DFT results

PBEsol gives the (11-20) face of bismuth antimonide (BiSb) (space group #160) (6.7 Å film) a surface energy σ of 0.52 J/m2.